Computed values

At the HSE level, a C dangling bond (backed by three C, a C on a Si site of the top layer) with added NH2 near the interface of SiO2 on the polar faces of 4H-SiC (model 4) (1.1 Å into the 4H-SiC from interface 1, the Si face, (0001), of 4H-SiC against SiO2) (remark: one site in one model; one charge is only metastable; a lower structure may be missing; the defect moves or rebonds away from this site; a broken-symmetry spin state; its depth differs with its charge; this method missed its lab check) shows a transition level above valence band of 4H-SiC (+2/+1) of -0.55 eV.
At the HISS level, substitutional Si on the C site near the Al₂O₃/4H-SiC(0001) interface (0.5 Å into 4H-SiC from interface 2, the C face (0001̄) against Al₂O₃, site bonded to 1 O + 3 Si) (remark: one site in one model; involves a charge that breaks a bond of the interface's own; the same calculation in HSE06 missed its lab check) shows a transition level above valence band of 4H-SiC (0/-2) of 1.94 eV.